Calculated properties

Q: What does r²SCAN+rVV10 give for the ligand transfer F* + SiCl4 → Cl* + SiFCl3, which hands Cl to a top Zr atom (originally bonded to 6 F; already with 1 Cl in place of as many F) on β-ZrF$_{4}$ (100) facet (A = 1.54 nm² per surface cell)?
A: The product-state length of the new Cl-Zr bond is 2.63 Å.